DFT results

At the PW91 level, the (110) surface of SrCaOsH6 (No. 216) (thickness t = 5.2 Å) (remark: doubtful: it includes the strain energy of another functional's geometry) shows a specific surface energy of 0.7 J/m².
According to HSE, a free-standing 2D crystal of GeTiO3 (No. 148) (1 layer thick) has a valence band maximum below the vacuum level of 6.4 eV.
At the revPBE level, the (010) surface of diaspore (HAlO2) (thickness t = 7.1 Å) (remark: doubtful: it includes the strain energy of another functional's geometry) shows a specific surface energy of 1.4 J/m². Measurements on HAlO2 (boehmite, Cmcm) find a mean surface energy of 0.5 J/m².
At the HSE level, a neutral N vacancy (V_N) (site 2 of 8) in ordered Si2.5Ge0.5N4 (No. 6) (supercell size: 28 atoms) shows a calculated maximum gap around the Fermi energy of 1.861 eV, a calculated HOMO-LUMO energy gap ΔEHL of 1.684 eV, a total spin moment per cell of 1 μB and a highest spin moment of any atom of 0.227 μB.
According to WC, the (0001) surface of SrCd2P2 (No. 164) (thickness t = 7.3 Å) has a valence band maximum below the vacuum level of 4.3 eV.
At the GGA-PBE level, Mn2TiSnO6 (No. 146) shows a highest spin moment of any atom of 4.050 μB.
According to LAK, a neutral Zn vacancy (4-fold site) in Ni3Zn2O8 (P63mc) (26-atom cell) has a total spin moment per cell of 2 μB and a highest spin moment of any atom of 0.458 μB.
According to r²SCAN, the (11-20) surface of SrGaAl2Si (No. 164) (thickness t = 6.3 Å) has a DOS near EF (about ±0.2 eV) of 0.209 states/eV per atom.
At the PBE+D3(BJ) level, ordered Hf0.5Zr0.5AsBr (No. 10) shows a calculated energy band gap of 0.0 eV.
According to r²SCAN, a neutral Mn vacancy (V_Mn) in rhodochrosite (MnCO3) (supercell size: 40 atoms) has an average outward displacement of the defect's nearest neighbors of 0.228 Å and a max. displacement of host atoms of 0.313 Å.
At the BLYP level, a neutral Al-on-As antisite in Al4P3As (Amm2) (under -1% of biaxial strain in the (001) plane, 32-atom cell) shows a calculated HOMO-LUMO energy gap ΔEHL of 0.000 eV.
At the vdW-DF-cx level, Se (No. 5) (remark: doubtful: it relaxed to a cell whose proportions differ from the given one's by over 8%) shows a highest phonon frequency at q = 0 for the cell used in the calculation of 214.5 cm-1.